DFT results

Pd3Ag (space group R-3m)
functional: r2SCAN meta-GGA
DOS near EF (about ±0.4 eV): 0.892 states/eV per atom